a-InGaZnO (In:Ga:Zn = 2:1:2), O atom (neighbours Ga at 1.84 Å (which has 3 O), In at 2.17 Å (6 O), Zn at 2.19 Å (5 O), In at 2.34 Å (6 O); 3.02 Å from the defect) at an O vacancy (charge +1; the missing O was bonded to 2 Ga and 1 Zn; nearest metals Ga at 1.7 Å, Zn at 2.0 Å, Ga at 2.3 Å, Zn at 3.0 Å and In at 3.1 Å) | r²SCAN (remark: a learned potential made the glass; it may ionize in a larger cell; this form is never the stable one in HSE06) | Ns↑ − Ns↓ in the atom's PAW sphere 0.006 electrons | p component of the local spin magnetization in the PAW sphere 0.052 electrons
low-density amorphous structure of InGaZnO4 at 5.24 grams per cubic centimetre, In atom (neighbours O at 2.06, 2.06, 2.09 and 2.11 Å; nearest metal Zn at 3.24 Å; 5.4 Å from the defect) at an O vacancy (charge +1; the missing O was bonded to 1 In, 1 Ga and 2 Zn; nearest metals In at 1.9 Å, Zn at 2.3 Å, Zn at 2.4 Å, Ga at 2.7 Å and Zn at 3.6 Å) | r²SCAN (remark: a learned potential made the glass; this form is never the stable one in HSE06) | Ns↑ − Ns↓ in the atom's PAW sphere 0.005 electrons | p component of the local spin magnetization in the PAW sphere 0.002 electrons | l = 2 spin population in the atom's PAW augmentation sphere 0.001 electrons
a-InGaZnO (In:Ga:Zn = 1:3:6), O atom (neighbours Zn at 2.03 Å (which has 4 O), Zn at 2.03 Å (4 O), In at 2.15 Å (5 O), In at 2.15 Å (4 O); 3.0 Å from the defect) at an O vacancy (charge +1; the missing O was bonded to 3 In and 1 Zn; nearest metals In at 2.3 Å, Zn at 2.5 Å, In at 2.5 Å, In at 2.6 Å and In at 3.0 Å) | HSE06 on r²SCAN geometries (remark: a learned potential made the glass; it may ionize in a larger cell; this form is never the stable one in HSE06) | Ns↑ − Ns↓ in the atom's PAW sphere 0.017 electrons | p component of the local spin magnetization in the PAW sphere 0.056 electrons
a-InGaZnO (In:Ga:Zn = 1:1:4), O atom (neighbours Zn at 1.95 Å (which has 4 O), Zn at 1.98 Å (5 O), Zn at 2.03 Å (5 O), Zn at 2.12 Å (4 O); 2.5 Å from the defect) at interstitial H (charge 0; as H on metal; nearest metals Zn at 1.7 Å, Zn at 2.0 Å, Zn at 3.0 Å, Zn at 3.2 Å and In at 3.3 Å) | r²SCAN (remark: a learned potential made the glass; the structure isn't a minimum in HSE06; this form is never the stable one in HSE06) | Ns↑ − Ns↓ in the atom's PAW sphere 0.005 electrons | p component of the local spin magnetization in the PAW sphere 0.144 electrons
a-Ga-Zn-O (cation ratio Ga:Zn = 1:5), Zn atom (neighbours O at 1.94, 1.97, 1.99 and 2.16 Å; H at 1.77 Å; nearest metal Zn at 2.69 Å; 1.77 Å from the defect) at interstitial H (charge 0; as H on metal; nearest metals Zn at 1.8 Å, Zn at 1.8 Å, Zn at 2.6 Å, Zn at 2.7 Å and Zn at 3.1 Å) | HSE06 on r²SCAN geometries (remark: a learned potential made the glass; the structure isn't a minimum in HSE06; this form is never the stable one in HSE06) | Ns↑ − Ns↓ in the atom's PAW sphere -0.014 electrons | p component of the local spin magnetization in the PAW sphere -0.002 electrons | l = 2 spin population in the atom's PAW augmentation sphere 0.067 electrons
a-InGaZnO (In:Ga:Zn = 2:3:1), In atom (neighbours O at 2.09, 2.10, 2.12, 2.21 and 2.31 Å; nearest metal Ga at 3.13 Å; 2.37 Å from the defect) at an O vacancy (charge +1; the missing O was bonded to 2 In and 2 Ga; nearest metals In at 2.0 Å, In at 2.4 Å, Ga at 2.4 Å, Ga at 2.7 Å and Zn at 3.1 Å) | LAK on r²SCAN geometries (remark: a learned potential made the glass; it may ionize in a larger cell; this form is never the stable one in HSE06) | Ns↑ − Ns↓ in the atom's PAW sphere 0.012 electrons | p component of the local spin magnetization in the PAW sphere 0.008 electrons | l = 2 spin population in the atom's PAW augmentation sphere 0.005 electrons
amorphous In-Ga-Zn oxide (In:Ga:Zn = 1:2:1), O atom (neighbours Ga at 1.91 Å (which has 4 O), Ga at 1.95 Å (4 O), In at 2.23 Å (5 O), In at 2.30 Å (4 O); 2.88 Å from the defect) at an O vacancy (charge +1; the missing O was bonded to 3 In and 1 Ga; nearest metals In at 2.4 Å, In at 2.4 Å, In at 2.6 Å, Ga at 2.9 Å and Zn at 3.1 Å) | HSE06 on r²SCAN geometries (remark: a learned potential made the glass; it may ionize in a larger cell; this form is never the stable one in HSE06) | Ns↑ − Ns↓ in the atom's PAW sphere 0.016 electrons | p component of the local spin magnetization in the PAW sphere 0.062 electrons
amorphous Ga2O3, H atom (neighbours Ga at 1.58 Å (which has 3 O), Ga at 1.73 Å (5 O); nearest O at 2.46 and 2.48 Å) at an O vacancy holding one H (charge 0; as H on metal; the missing O was bonded to 3 Ga; nearest metals Ga at 2.2 Å, Ga at 2.4 Å, Ga at 2.6 Å, Ga at 3.1 Å and Ga at 3.3 Å) | r²SCAN (remark: a learned potential made the glass; this form is never the stable one in HSE06) | Ns↑ − Ns↓ in the atom's PAW sphere 0.003 electrons